Calculated properties

| Formula | Symmetry | Case | Functional | Result |
|---|---|---|---|---|
| Sr2YSbO6 | P2_1/c | - | hybrid DFT (HSE06) | computed smallest valence-to-conduction band separation at the same k-point 5.85 eV |
| potassium cobalt oxide (K2Co5O9) | C2/m | - | r2SCAN+U | theoretical density 4.44 g/cm3 |
| Fe4(OH)3Br5 | P1 | element: Fe | PBEsol+U+V (U and V by linear response) | maximum local magnetic moment (PBEsol+U+V) 3.42 μB |
| strontium iridium boride (SrIr4B4) | P4_2/n | - | DFT (r2SCAN) | magnetic moment 0.00 Bohr magnetons per atom |